- a-HfO2/a-SiO2 between TiN(001) electrodes with 1.7 extra O atoms per nm², Si atom (bonded to 3 O at 1.61 to 1.66 Å and 1 Si at 2.41 Å; 1.4 Å from the defect's centre; 5.3 Å into the amorphous SiO2 from the electrode's outer plane) at an O vacancy (4.1 Å into the amorphous SiO2 from the electrode's outer plane) in a stack: LAK ΔSCF on r²SCAN geometries (remark: atoms' shifts narrowly missed their lab check; one small model of the interface; the stack has a lower, rebuilt form; the shift's zero is unsure by a few tenths of an eV; the frozen core made Si's shifts 12% too large in test molecules) shift in the silicon 2p core-electron binding energy from its mean between 3 and 5.5 Å from the metal in defect-free amorphous SiO2 -0.16 eV
- Hf2Si2O5N2 glass, reaction Hf-N + H2 → Hf-H + H-N of one molecule with one Hf-N bond, one 2.05 Å bond picked for low TS energy, with 4 O and 1 N on the attacked Hf and 1 Si and 2 Hf on the leaving N, whose other bonds make 99° and 122° with the reacting bond: transition-state theory on r²SCAN+rVV10 (remark: not checked against measurements; a learned potential made the glass; the search is unsure in glasses with a metal; the attacked bond doesn't fully break; no tunnelling or back reaction) common logarithm of the rate constant in s⁻¹ at T = 400 °C, given a molecule neighboring the bond 11.6, log10(r/s⁻¹) for the per-bond rate r at 400 °C and an equilibrium gas pressure of 1 bar 0.7, common logarithm of the rate constant in s⁻¹ at T = 900 °C, given a molecule neighboring the bond 12.1, log10(r/s⁻¹) for the per-bond rate r at 900 °C and an equilibrium gas pressure of 1 bar 3.1